Simulation summary

When VRuIrPt (space group Pmmm) is calculated with r²SCAN-L, the density of states N(E) averaged over approximately EF ± 0.2 eV is 0.567 states/eV per atom and the average electron speed at the Fermi level is 4.643 10⁵ m/s. When InGa2AlSb2As2 (space group Cm) (-3% uniaxial strain along [001]) is calculated with PBE0+SOC, the lowest optical phonon frequency at Γ (imaginary shown as negative) is 50.45 1/cm.